We ran r2SCAN on Gd2Ir3Al9 [Cmcm] and found that its maximum integrated spin magnetization within an atomic sphere is 7.13 μB and its energy of the lowest competing magnetic order relative to the lowest altermagnetic order is -1.5 meV per magnetic atom.